DFT results

| Crystal | Space group | System | Method | Calculated band gap [eV] |
|---|---|---|---|---|
| ordered BeHgS₀.₅Te₁.₅ | No. 25 | -3% biaxial strain in the (001) plane, other dimensions held | GW (G0W0 from PBE) | 0.7 |